DFT results

According to r2SCANh, Rb₂Ra₂S₂O (Cm) has an energy of mixing from Rb2Ra2O3 and Rb2Ra2S3 in the C2/m structure of 28.76 meV/atom.